Calculations on solute carbon at the asymmetric (10 $\bar{9}$ $\bar{1}$ 7)/(5 $\bar{1}$1 6 7) interface between two hcp ruthenium grains misoriented by 22° (lowest arrangement found, 3.37 solute atoms per nm²) with RPBE (remark: not checked against measurements) yield a Ē_seg per solute atom from the most stable bulk Ru site, negative if bound of -1.40 eV.